Computed values

L21 GdAu$_{2}$In(110) surface, 7.3 Å film by HSE => DOS within ~0.2 eV of E$_{F}$ 0.432 states/eV per atom, spin polarisation near the Fermi level -14.37 %, maximum atom-resolved spin moment 7.162 μB
tetragonal Cu1 Ga1 O3 S1 Sr2(100) surface in P4/nmm, #129, 5.8 Å film by HSE12 => CBM depth below vacuum 2.60 eV
monoclinic As1 In4 Sb3 in Pm, #6, neutral native Sb interstitial (Sb$_\text{i}$), 32-atom cell, from the pure elements by vdW-DF-cx (remark: doubtful: it includes the strain energy of another functional's geometry) => E$_{form}$ 2.05 eV
triclinic Ga3 Nb10 Sn3 in P1, #1 by r²SCAN => unit-cell edge length a 5.127 Å, b-axis lattice constant 7.898 Å, c lattice constant 7.935 Å